- L12 CuAu3: DFT-r2SCAN net magnetic moment μ 0.00 μB per atom
- Ca8La8MnFe8Ta7O48 (P1): r²SCAN+U G 63 GPa, modulus of elasticity in tension 166 GPa
- Ni2SbTe2 (P6_3/mmc): DFT-r2SCAN G 19 GPa, modulus of elasticity in tension 49 GPa
- Al3VN4 (P6_3/mmc): DFT-r2SCAN average volume per atom 8.3 Å³ per atom